Computed values

Formula; Space group; Method; Result
Fe5Zn4; I4/mmm; DFT (r2SCAN); volume 12.5 Å^3/atom
triclinic CuTaPS₅; No. 2; r2SCAN+rVV10; "C44 8.4 GPa; C55 24.3 GPa; C66 6.9 GPa; C14 1.5 GPa; C15 0.2 GPa; C16 0.1 GPa"
rhombohedral Li₈Zn₂Ge₃; No. 167; DFT (r2SCAN); "ε_2^inter(0.5 eV) 3.6; ε_2^inter(0.75 eV) 1.3; ε_2^inter(1 eV) 0.98; ε_2^inter(1.25 eV) 2.9; ε_2^inter(1.5 eV) 5.9; ε_2^inter(2 eV) 9.7"
C10H22O2; P21/c; r2SCAN+rVV10; "electric field gradient V_zz at O -16.7 ×10²¹ V/m²; EFG asymmetry parameter η at the O site 0.84; magnitude of e²qQ/h at the O site 10.3 MHz; highest NQR transition frequency for O 2.81 MHz"
tetragonal In₄SbSe₃; No. 139; r2SCAN+rVV10; "unscreened Drude plasma energy 5.60 eV; minimum unscreened plasma energy over polarizations 5.54 eV; lowest plasmon energy 14.51 eV; solar absorptance of an opaque sample 46 %; T_vis of a 10 nm film 39 %; width of the photon-energy range with hyperbolic dispersion 0.00 eV"
LiTiO2; P-1; r2SCAN+U; "C11 195 GPa; C12 54.4 GPa; C13 68.2 GPa; C22 218 GPa; C23 58.2 GPa; C33 259 GPa"
orthorhombic Mo₂Pd₃Pt; No. 25; DFT (r2SCAN); "shear elastic modulus 115 GPa; Young's modulus 299 GPa; Poisson ratio (ν) 0.30; D_calc 13.1 g/cm^3; bulk modulus B 254 GPa; elastic anisotropy index Aᵁ 0.68"
tetragonal Y₂SnSi₂; No. 127; DFT (r2SCAN); density of states at the Fermi energy 0.41 per eV per atom
triclinic C₁₄H₁₀O₁₀; No. 2; r2SCAN+rVV10 shifted to the HSE06 gap; "threshold energy for direct absorption of 1 per micrometer 2.80 eV; calculated onset–gap separation (E_onset − E_gap) 0.05 eV; threshold energy for direct absorption of 10 per micrometer 2.81 eV; direct-transition absorption coefficient α(589 nm) 0.00 per μm; ideal solar cell efficiency for a 0.5 μm thick absorber with direct absorption only 7.0 %"
tetragonal Ta₅GaGe₂; No. 140; DFT (r2SCAN); mean interband ε″ (800–2500 nm) 33
trigonal LiInZrBr₆; No. 163; r2SCAN+rVV10; highest NQR transition frequency for Br 52.8 MHz
monoclinic Pt₃SnSb₅; No. 10; DFT (r2SCAN); volume 23.7 Å^3/atom
monoclinic Na₃Ca₂UTe₆; No. 12; r2SCAN+rVV10; "m_e* (DOS) 7.7 m0; effective density of states at the conduction band edge at 300 K 5.4e+20 per cm³; ΔE to next CB (same spin) 0.01 eV; effective mass (holes) 2.8 m0; hole density-of-states effective mass 5.9 m0; VB effective density of states at 300 K 3.6e+20 per cm³"
rhombohedral YTi₂Co₉; No. 166; DFT (r2SCAN); calculated band gap 0.00 eV
high carnegieite (NaAlSiO₄); -; DFT (r2SCAN); "NN Si–O separation 1.60 Å; NN Al–O separation 1.72 Å; NN Na–O separation 2.29 Å"
Sr2HfGeO6; P4/mmm; DFT (r2SCAN); volume 12.6 Å^3/atom
Fr5Br4Cl; Immm; r2SCAN+rVV10; "average QTAIM atomic volume of Fr 46.1 Å³; average QTAIM atomic volume of Br 48.1 Å³; average QTAIM atomic volume of Cl 41.0 Å³"
ScRhBi; F-43m; DFT (r2SCAN); "C11 172 GPa; C12 78.0 GPa; C44 32.3 GPa"
monoclinic Ba₂Pt₆SnSi; No. 12; DFT (r2SCAN); "reflectance (λ = 450 nm) 53 %; reflectance (λ = 550 nm) 53 %; reflectance (λ = 633 nm) 54 %; reflectance (λ = 650 nm) 54 %"
BaRh2B2N; I4/mmm; DFT (r2SCAN); "Ba 5p orbital occupancy per atom 5.8; DOS-weighted average of E − E_F over occupied Ba 5p states -12.32 eV; Rh 4d orbital occupancy per atom 8.3; DOS-weighted average of E − E_F over occupied Rh 4d states -2.13 eV; B 2p orbital occupancy per atom 2.1; DOS-weighted average of E − E_F over occupied B 2p states -4.19 eV"
orthorhombic Sr₂Ru₂Rh₃B₄; No. 69; DFT (r2SCAN); "unscreened Drude plasma energy 3.23 eV; minimum unscreened plasma energy over polarizations 2.76 eV; lowest plasmon energy 12.91 eV; LSPR quality factor −ε′/ε″ (λ = 633 nm) 0.05; solar absorptance of an opaque sample 50 %; T_vis of a 10 nm film 38 %"
monoclinic CoCr(PO₄)₂; No. 11; r2SCAN+U; "C11 163 GPa; C12 21.9 GPa; C13 64.0 GPa; C22 155 GPa; C23 11.9 GPa; C33 191 GPa"
orthorhombic SrYAgTe₃; No. 63; r2SCAN+rVV10; "average QTAIM atomic volume of Ag 22.1 Å³; average QTAIM atomic volume of Sr 20.7 Å³; average QTAIM atomic volume of Y 16.4 Å³; average QTAIM atomic volume of Te 41.4 Å³"
monoclinic Be₂MnF₆; No. 15; r2SCAN+U; magnetic moment 0.56 μB/atom